Simulation summary

formula  theory  remark  result
oxygen vacancy in amorphous indium–gallium–zinc oxide (In:Ga:Zn atomic ratio 1:1:2)  hybrid DFT (HSE06)  a learned potential made the glass; not checked against measurements  sample-to-sample standard deviation of the long-range migration barrier out of the deepest site, charge state +2 0.16 eV
a-In-Sn-O (In:Sn = 9:1) containing an H_i defect  HSE06 (relaxed in HSE06)  a learned potential made the glass; the activation energy is too high, to judge by measurements on In-Ga-Zn oxides  sample-to-sample standard deviation of the long-range migration barrier out of the deepest site, charge state +1 0.17 eV